DFT results

| formula | symmetry | case | theory | result |
|---|---|---|---|---|
| C1 N1 Nb1 Ta1 (112̄0) surface | P3m1, no. 156 | t_film = 8.9 Å | DFT (r2SCAN) | mean NN distance 2.136 Å; z_max − z_min of the slab's atomic positions 7.315 Å; minimum atomic pair distance r_min 2.007 Å |
| Co2 Fe2 Mn1 (010) surface | Fmmm, no. 69 | t_film = 7.9 Å | DFT (r2SCAN) | mean NN distance 2.451 Å; z_max − z_min of the slab's atomic positions 6.836 Å; minimum atomic pair distance r_min 2.397 Å |
| Ga1 Ge2 Sb1 (110) surface | I4̄2d, no. 122 | t_film = 6.3 Å | DFT (r2SCAN) | mean NN distance 2.517 Å; z_max − z_min of the slab's atomic positions 4.988 Å; minimum atomic pair distance r_min 2.445 Å |
| FeIn₂Se₄ (iron diindium tetraselenide) | I4̄2m, no. 121 | (101) surface plane, t_film = 5.1 Å | DFT (r2SCAN) | mean NN distance 2.510 Å; z_max − z_min of the slab's atomic positions 3.683 Å; minimum atomic pair distance r_min 2.470 Å |
| As1 Au1 Te1 (100) surface | C2/m, no. 12 | t_film = 5.9 Å | DFT (r2SCAN) | mean NN distance 2.614 Å; z_max − z_min of the slab's atomic positions 3.842 Å; minimum atomic pair distance r_min 2.562 Å |
| Mo1 Re1 S3 Se1 | P2/m, no. 10 | free-standing 2D crystal, number of layers: 1 | r2SCAN+D3(BJ) | mean NN distance 2.400 Å; distance between the outermost atomic planes 3.263 Å; cell length a 3.157 Å; lattice parameter b 5.611 Å |
| B2 Ta2 W1 (100) surface | P4/mbm, no. 127 | t_film = 12.1 Å | DFT (r2SCAN) | mean NN distance 2.181 Å; z_max − z_min of the slab's atomic positions 10.97 Å; minimum atomic pair distance r_min 1.806 Å |
| O8 Pb2 Te1 U1 (001) surface | P2₁/c, no. 14 | t_film = 7.9 Å | hybrid DFT (HSE06) | mean NN distance 1.953 Å; z_max − z_min of the slab's atomic positions 7.628 Å; minimum atomic pair distance r_min 1.790 Å |
| Co2 Cu1 Sn4 (101̄1) surface | R3̄m, no. 166 | t_film = 7.0 Å | DFT (r2SCAN) | mean NN distance 2.555 Å; z_max − z_min of the slab's atomic positions 5.426 Å; minimum atomic pair distance r_min 2.478 Å |
| MgZnS2 | Pmc21 | (010) surface, 20.3 Å film | hybrid DFT (HSE06) | mean NN distance 2.363 Å; z_max − z_min of the slab's atomic positions 18.41 Å; minimum atomic pair distance r_min 2.329 Å |
| Ag2 Ba1 Ga1 Ge1 | - | (100) surface slab, thickness ≈ 9 Å, indices referred to the ordered cell, Au substituted for the outermost Ag | DFT-PBEsol | mean NN distance 2.754 Å; distance between the outermost atomic planes 6.958 Å; shortest interatomic distance between a substituted site and the remainder of the film 2.553 Å |
| Te (tellurium) | Pm3̄m, no. 221 | (001) surface plane, t_film = 9.5 Å | DFT (r2SCAN) | mean NN distance 3.022 Å; z_max − z_min of the slab's atomic positions 6.045 Å; minimum atomic pair distance r_min 3.022 Å |